Computed values

Q: What does DD-PBE0 on HSE06 geometries give for the N–S complex (N_C–S_C) in 4H-SiC (4H polytype, charge 0, spin 1/2, on the hexagonal site of C and the quasi-cubic site of C, about Cs symmetry, nucleus: Si with 4 C at 1.88 to 1.90 Å, 2.75 Å from the atom with the most spin, mean of 2 alike) (remark: probably depends on the cell's size; the isotropic part lacks core polarization)?
A: The Si-29 contact hyperfine constant is -10.0 MHz and the A_dip(²⁹Si) (A∥ = A_iso + 2A_dip) is -1.95 MHz.

Task: estimate the r2SCAN result for an O atom (bonded to 2 Ga and 1 Zn; 3.64 Å from the defect) at interstitial H (charge -1; as H on metal; nearest metals Zn at 1.6 Å, Zn at 1.7 Å, Ga at 3.3 Å, Zn at 3.4 Å and Zn at 3.5 Å) in amorphous Ga-Zn-O with Ga:Zn = 1:5 (remark: not checked against measurements; a learned potential made the glass; usually not the lowest form at this charge; includes a lasting rearrangement of the glass; without the cell's charged background, about 0.2 eV higher per unit of positive charge; with the core hole its sign may differ).
Answer: ΔE_B(O 1s, initial state) with respect to the pristine-film O average 0.55 eV and initial-state oxygen 1s core-electron binding energy minus that of the same atom without the defect -0.09 eV

Q: What does r2SCAN give for heavily O-doped GaAlAs2 (P-4m2) with 3.12% substitution on the As sublattice (6.8×10²⁰ cm⁻³) (ordered alloy, periodic array of neutral dopants, at the undoped r2SCAN lattice, site symmetry m, no spin-orbit coupling) (remark: not checked against measurements; another form is close in energy, and other methods may prefer it; one dopant per cell can't show mixed charge states)?
A: The number of free charge carriers in the host bands per impurity atom is 0.00.

Task: estimate the HSE06-D3(BJ)//r²SCAN+rVV10 with a ωB97M-V cluster correction result for the reaction Si3H8(g) → Si2H5* + SiH3* (dissociative adsorption; Si2H5 goes to the Ge atom and SiH3 to the Sn atom) at neighbouring atoms of two dimers in one row (bare Ge and bare Sn) on otherwise H-passivated Ge(001)-2×1 surface (2.56 nm² cell) (remark: not checked against measurements).
Answer: E_ads before reaction (negative = bound) -0.77 eV and ΔE_rxn from the separated reactants to the product -2.26 eV